[harmonic transition-state theory on RPBE//rev-vdW-DF2] the reaction MoCp2* + O* → Mo(cyclo[CCHCHCHCH])(Cp)* + OH* on Mo(111) (remark: an adsorbate's ring lies on the surface, and has nearly left its metal): log10 of the backward rate constant in site⁻¹ s⁻¹ at 300 °C and unit coverages = 5.3
[r2SCAN+rVV10] β-Ga2O3(010) slab with a fluorinated surface holding 11.6 F per nm², ligand transfer F* + SiHCl(CH3)2 → Cl* + SiHF(CH3)2, which hands Cl to a top Ga atom (originally bonded to 3 F and 2 O), 1.37 nm² cell (remark: not checked against measurements; the surface is metastable, as it has a lower form): energy of the most stable bound state found, relative to the separated reactants = -1.93 eV